HSE06 hybrid DFT run on SiO₂ on polar 4H-SiC surfaces, C atom (bonded to 1 N at 1.54 Å and 3 Si at 1.90 to 1.94 Å; bonded to the added N; 3.7 Å into the 4H-SiC from the interface at the Si face (0001) of 4H-SiC) at a C vacancy with 3 N in place of 3 Si beside it (charge -3; 3.8 Å into the 4H-SiC from the interface at the Si face (0001) of 4H-SiC) in a stack (remark: one small model of the interface; includes a wider rearrangement of the stack; atoms move off their sites) finished: ground-state IAO charge of C = -0.64 e